Computed values

When AuPa(PO4)2 [C2/m] is calculated with hybrid DFT (HSE06), the theoretical smallest direct gap is 3.06 eV, the theoretical band gap including spin-orbit coupling is 2.64 eV and the theoretical minimum direct band gap with spin-orbit coupling is 2.67 eV.